DFT results

## gaseous Rh(NH2)2F4
ωB97M-V//ωB97X-D3(BJ) results
lowest-energy spin multiplicity: 4

## gaseous Cr(CO)5(N2)⁺, cation of: pentacarbonyl(dinitrogen)chromium
ωB97M-V//ωB97X-D3(BJ) results
multiplicity of the most stable spin state: 2

## gaseous Mo(SiBrCl2)Br3
ωB97M-V//ωB97X-D3(BJ) results
lowest-energy spin multiplicity: 3

## gaseous Ir(OOH)Cl2
ωB97M-V//ωB97X-D3(BJ) results
remark: a ground state's spin is unsure
lowest-energy spin multiplicity: 3

## gaseous NiH(iPr-amd)⁻, anion of: (N,N'-diisopropylacetamidinato)hydridonickel
ωB97M-V//ωB97X-D3(BJ) results
multiplicity of the most stable spin state: 2

## gaseous MnCp(CO)(NCMe)⁻, rearranged, anion of: (acetonitrile)(carbonyl)(cyclopentadienyl)manganese
ωB97M-V//ωB97X-D3(BJ) results
remark: a ground state's spin is unsure; spin-contaminated
multiplicity of the most stable spin state: 4

## gaseous Cr(CO)4(SMe2)⁻, anion of: tetracarbonyl(dimethyl sulfide)chromium
ωB97M-V//ωB97X-D3(BJ) results
multiplicity of the most stable spin state: 2

## gaseous Co(Me-amd)Cl, Me-amd: N,N'-dimethylacetamidinate
ωB97M-V//ωB97X-D3(BJ) results
lowest-energy spin multiplicity: 4

## gaseous Mo(CH3CH2O)Cl3
ωB97M-V//ωB97X-D3(BJ) results
lowest-energy spin multiplicity: 3

## gaseous WCl5(NMe3)⁻, anion of: pentachloro(trimethylamine)tungsten
ωB97M-V//ωB97X-D3(BJ) results
multiplicity of the most stable spin state: 3

## gaseous Pd(OH)(dmap)⁺, cation of: (1-dimethylamino-2-propoxo)(hydroxo)palladium
ωB97M-V//ωB97X-D3(BJ) results
remark: the ion is at best metastable
multiplicity of the most stable spin state: 2

## gaseous Rh(GeH2Cl)Cl2
ωB97M-V//ωB97X-D3(BJ) results
lowest-energy spin multiplicity: 3